one HF molecule on free-standing graphene with a divacancy, dissociated and chemisorbed by r²SCAN+rVV10 (remark: bonds of the sheet break open; one such state, which may not be the lowest) → maximum atomic displacement in the sheet 0.77 Å, net spin moment 0.00 μ_B
single CH$_{4}$ molecule on a pristine freestanding hexagonal SiO$_{2}$ bilayer, at the saddle point for passage through the sheet by r²SCAN+rVV10 → maximum atomic displacement in the sheet 0.17 Å, ΔE$_{def}$ of the membrane 0.36 eV, net spin moment 0.00 μ_B
one HCl molecule on free-standing monolayer h-BN with a ten-atom hole (two fused rings) whose 8 rim atoms each carry one H, the relaxed defect's two sides differ, and one is called the upper, in its physisorption well on the upper side by r²SCAN+rVV10 → maximum atomic displacement in the sheet 0.41 Å, net spin moment 0.00 μ_B
one Ar atom on free-standing monolayer h-BN with a four-atom hole (one N and its three neighbours) whose 6 rim atoms each carry one H, at the saddle point for passage through the sheet by r²SCAN+rVV10 → maximum atomic displacement in the sheet 1.34 Å, ΔE$_{def}$ of the membrane 0.71 eV, net spin moment 0.00 μ_B
one HF molecule on free-standing monolayer 1H-MoS2 with one S vacancy in the upper face, in its physisorption well on the upper side by r²SCAN+rVV10 → maximum atomic displacement in the sheet 0.01 Å, net spin moment 0.00 μ_B